Calculated properties

Within r2SCAN meta-GGA, Mo₄ZrZn₂N₈ (No. 10) is found to have a bulk elastic modulus of 267 GPa.
Within r2SCAN meta-GGA, Ni4Be8Ge (I4/m) is found to have a bulk elastic modulus of 168 GPa.
Within r2SCAN meta-GGA, BiPd₂ScLaSb (No. 115) is found to have a bulk elastic modulus of 87 GPa.
Within r2SCAN+rVV10, TlAlW2O8 (P-3m1) is found to have a bulk elastic modulus of 51 GPa.
Within r2SCAN meta-GGA, AlCu₇ (No. 225) is found to have a bulk elastic modulus of 156 GPa.
Ni₇O₈ (No. 225) was studied in r2SCAN+U, where its bulk elastic modulus equals 191 GPa.
Within r2SCAN meta-GGA, MnAg3 (Pm-3m) is found to have a bulk elastic modulus of 98 GPa.
Within r2SCAN meta-GGA, InKOS (No. 24) is found to have a bulk elastic modulus of 34 GPa.
Within r2SCAN meta-GGA, V3P2S (P63/mmc) is found to have a bulk elastic modulus of 106 GPa.
Fe₄As₂O₉ (No. 55) was studied in r2SCAN+U, where its bulk elastic modulus equals 92 GPa.
NiCu3 (Pm-3m) was studied in r2SCAN meta-GGA, where its bulk elastic modulus equals 179 GPa.
Within r2SCAN meta-GGA, TaScO₄ (No. 119) is found to have a bulk elastic modulus of 182 GPa.
In₇As₅S₃ (No. 8) was studied in r2SCAN+rVV10, where its bulk elastic modulus equals 46 GPa.
Within r2SCAN+rVV10, Ga5Si2As5Te4 (C222) is found to have a bulk elastic modulus of 38 GPa.
Within r2SCAN meta-GGA, RuBe3 (Pmmn) is found to have a bulk elastic modulus of 184 GPa.
Mg₃YN₃ (No. 194) was studied in r2SCAN meta-GGA, where its bulk elastic modulus equals 130 GPa.
LuOsSi3 (I4mm) was studied in r2SCAN meta-GGA, where its bulk elastic modulus equals 138 GPa.
Within r2SCAN+U, Cr₃Ni₂RbCsO₁₂ (No. 198) is found to have a bulk elastic modulus of 56 GPa.
Within r2SCAN meta-GGA, Cu3GaTe4 (Pmn21) is found to have a bulk elastic modulus of 58 GPa.
Y₂Te₃S₂ (No. 63) was studied in r2SCAN meta-GGA, where its bulk elastic modulus equals 43 GPa.
V₂MgK₂O₇ (No. 136) was studied in r2SCAN+U, where its bulk elastic modulus equals 40 GPa.
TbSb₂ (No. 64) was studied in r2SCAN+rVV10, where its bulk elastic modulus equals 67 GPa.
Within r2SCAN+rVV10, VS (No. 194) is found to have a bulk elastic modulus of 100 GPa.
Within r2SCAN meta-GGA, AlNiMnMg (No. 216) is found to have a bulk elastic modulus of 109 GPa.